Crystal	Case	Method	Remark	O 1s core ionization energy (relative to the vacuum level of the surface with no adsorbate, calibrated using one experimental peak) [eV]	O 1s binding energy shift relative to the substrate peak [eV]
pristine bixbyite-type In2O3(111)	surface O atom (bonded to In, and to Cl of the adsorbate; 0.8 Å above the adsorbate-free surface's top heavy atom) beside reacted ClF3 (split into ClF2 (on In and O) and F (on In)), coverage 0.56 per nm²	HSE06 ΔSCF on r²SCAN+rVV10 geometries	its lab check passed, but had no case like this; other products may be lower; less sure, as electrons probably drifted into a level that the hole pulls down	538.32	3.42
bare, unpassivated (001) surface of the monoclinic polymorph of HfO2	surface O atom (bonded to 2 Hf, and to B of the adsorbate; 0.2 Å above the adsorbate-free surface's top heavy atom) beside reacted B2H6 (split into BH2 (on Hf and O) and BH4 (on Hf)), coverage 0.95 per nm²	PBEsol ΔSCF on r²SCAN+rVV10 geometries	its lab check passed, but had no case like this; the surface is metastable, as it has a lower form; other products may be lower	537.63	1.45